aqueous-phase reaction of Si(OH)F2-OH with F⁻ that breaks the Si–O bond, 3 added explicit waters, c(etchant) = 1 mol/L, along the associative path by ωB97M-V/SMD//B3LYP-D4 (remark: this method missed its lab check) -> ΔG(separated reactants → adduct Int2) at 25 °C 67.7 kJ mol⁻¹, Gibbs energy ΔG of the post-reactive complex relative to the reactants at infinite separation (25 °C) 15.9 kJ mol⁻¹